First-principles data

compound & symmetry & method & remark & result \\
\hline
monoclinic NbTi$_{2}$S$_{6}$ & #12 & r2SCAN+rVV10 & - & C46 26.6 GPa \\
LuHfH4 & P4/mmm & r²SCAN & - & volume-specific absorption cross-section σ$_{abs}$/V of a small sphere in H₂O (400–700 nm) 20 μm²/μm³; volume-specific absorption cross-section σ$_{abs}$/V of a small sphere in H₂O (700–1350 nm) 9.5 μm²/μm³ \\
rhombohedral Zr$_{6}$CN$_{3}$ & #146 & r²SCAN & metallic, and in good metals electrons carry most of the heat & Pugh ratio (K/G) 1.80; compressional wave velocity 7.15 km/s; transverse sound velocity 4.04 km/s; v$_{m}$ 4.49 km/s; Θ$_{D}$ 546 K; minimum phonon thermal conductivity 1.4 W/(m·K) \\
orthorhombic SnY$_{2}$ & #62 & r²SCAN & - & unscreened intraband plasma energy 1.76 eV; minimum unscreened ħω_p over polarizations 1.11 eV; lowest bulk plasmon energy 13.47 eV; total solar absorptance of an opaque surface 49 %; visible light transmittance of a 10 nm film 28 %; width of the hyperbolic frequency range 0.00 eV \\
AcPa9O20 & P-1 & r²SCAN & - & shortest Pa–O distance 2.30 Å; shortest Ac–O distance 2.53 Å \\
Sr3YPt8 & R3m & r²SCAN & - & plasma frequency 4.02 eV; √⟨v_F²⟩ 3.70 ×10⁵ m/s; product of resistivity and mean free path 12.6 ×10⁻¹⁶ Ω m²; minimum plasma frequency 3.99 eV; max. plasma freq. 4.09 eV; ρλ along the most favorable axis 12.6 ×10⁻¹⁶ Ω m² \\
monoclinic SnGa$_{3}$Pt$_{2}$Sr$_{2}$ & #8 & r²SCAN & - & plasma frequency 4.19 eV; √⟨v_F²⟩ 6.10 ×10⁵ m/s; product of resistivity and mean free path 18.2 ×10⁻¹⁶ Ω m²; minimum plasma frequency 3.54 eV; max. plasma freq. 5.13 eV; ρλ along the most favorable axis 13.0 ×10⁻¹⁶ Ω m² \\
hexagonal PbAgTb & #186 & r²SCAN & - & ε′(633 nm) 7.8; imaginary permittivity ε″ at 633 nm 31 \\